r2SCAN+rVV10 gives SrPb2Sb2 in R-3m a heat of formation of -0.6 eV/atom.
r2SCAN gives Mg2NbRh3 in P-3m1 a heat of formation of -0.6 eV/atom.